Computed values

A surface O atom (bonded to H and Hf, and to Al of the adsorbate; level with the adsorbate-free surface's top heavy atom) beside the adsorbed product of the step O-H* + AlMe2(OiPr) → O-AlMe(OiPr)* + CH4 on HfO2(-111) (monoclinic, hydroxylated, 2.3 terminal OH + 2.3 bridging OH + 2.3 H2O per nm²) (coverage 0.76 × 10¹⁴ cm⁻²) was studied in r²SCAN+rVV10 (remark: the product may have lower forms), where its internuclear distance of the oxygen-hydrogen bond equals 0.96 Å, its internuclear distance of the oxygen-hafnium bond equals 2.24 Å and its oxygen–aluminum bond distance to the adsorbate equals 1.79 Å.